First-principles data

trigonal lead protactinium oxide (PbPa2O6) [P-3m1, #164] was studied in r²SCAN, where its Pb 6s electron count per atom (filled states) equals 1.9, its occupied Pb 6s band centre relative to the VBM equals -5.09 eV, its Pb 6p electron count per atom (filled states) equals 0.8, its occupied Pb 6p band centre relative to the VBM equals -3.32 eV, its Pa 6d electron count per atom (filled states) equals 1.5 and its occupied Pa 6d band centre relative to the VBM equals -3.93 eV. half-Heusler ErNiSb was studied in r²SCAN, where its Sb 5p electron count per atom (filled states) equals 3.7 and its occupied Sb 5p band centre relative to the VBM equals -3.39 eV. Within r²SCAN, LaPtGa2 [Cmcm] is found to have a La 5d electron count per atom (filled states) of 2.1, a centroid of the occupied La 5d PDOS (E_F = 0) of -2.48 eV, a La 4f electron count per atom (filled states) of 0.2, a centroid of the occupied La 4f PDOS (E_F = 0) of -1.72 eV, a Pt 5d electron count per atom (filled states) of 8.9 and a centroid of the occupied Pt 5d PDOS (E_F = 0) of -3.44 eV. orthorhombic MnIn2TeO8 [Cmmm, #65] was studied in r²SCAN+U, where its Mn 3d electron count per atom (filled states) equals 4.7, its occupied Mn 3d band centre relative to the VBM equals -4.02 eV, its In 5s electron count per atom (filled states) equals 0.5, its occupied In 5s band centre relative to the VBM equals -5.24 eV, its In 5p electron count per atom (filled states) equals 0.7 and its occupied In 5p band centre relative to the VBM equals -3.71 eV. Sr2Ag4In3Al [P-4m2] was studied in r²SCAN, where its Ag 4d electron count per atom (filled states) equals 9.8, its centroid of the occupied Ag 4d PDOS (E_F = 0) equals -5.16 eV, its In 5s electron count per atom (filled states) equals 1.5, its centroid of the occupied In 5s PDOS (E_F = 0) equals -5.60 eV, its In 5p electron count per atom (filled states) equals 2.6 and its centroid of the occupied In 5p PDOS (E_F = 0) equals -2.19 eV. Within r²SCAN, monoclinic sodium yttrium plutonium sulfide (Na3YPu2S6) [C2/m, #12] is found to have an Y 4d electron count per atom (filled states) of 1.7, a Pu 6d electron count per atom (filled states) of 2.0, a Pu 5f electron count per atom (filled states) of 5.3, an occupied Pu 5f band centre relative to the VBM of -0.75 eV, a S 3p electron count per atom (filled states) of 4.8 and an occupied S 3p band centre relative to the VBM of -2.96 eV. Cu15Zn4In [P4/mmm] was studied in r²SCAN, where its Cu 3d electron count per atom (filled states) equals 9.8, its centroid of the occupied Cu 3d PDOS (E_F = 0) equals -3.24 eV, its Zn 3d electron count per atom (filled states) equals 10, its centroid of the occupied Zn 3d PDOS (E_F = 0) equals -7.72 eV, its In 5s electron count per atom (filled states) equals 1.3 and its centroid of the occupied In 5s PDOS (E_F = 0) equals -6.57 eV. Within r²SCAN, TlScMo2O8 [P-3m1] is found to have a Mo 4d electron count per atom (filled states) of 3.4, an occupied Mo 4d band centre relative to the VBM of -3.60 eV, an O 2p electron count per atom (filled states) of 4.8 and an occupied O 2p band centre relative to the VBM of -1.89 eV.